First-principles data

rev-vdW-DF2//r²SCAN+rVV10 gives the reaction O-H* + RuCp2 → O-Ru(C5H5)* + CpH (RuCp2 = bis(cyclopentadienyl)ruthenium) at a full inhibitor layer of bis(dimethylamino)dimethylsilane (bound by SiMe2(NMe2)2 + H* → SiC4H12N* + C2H7N; 2.1 per nm²), less one molecule per cell, on amorphous SiO2 surface bearing 4.1 OH groups per nm² (supercell area of 1.45 nm²) (remark: not checked against measurements; one patch of a glass that a learned potential made; the reference layer relaxed to a lower form; the slab has a lower form) a transition-state energy referenced to the reactants at infinite separation of 1.71 eV, an activation barrier relative to the adsorbed state of 2.34 eV, a transition-state destabilization by the inhibitor (positive if raised), inhibited minus uninhibited surface at their respective best sites of 1.07 eV, a final-state energy with products adsorbed, relative to reactants at infinite separation of 0.91 eV and a ΔE, separated reactants → separated products of 2.09 eV.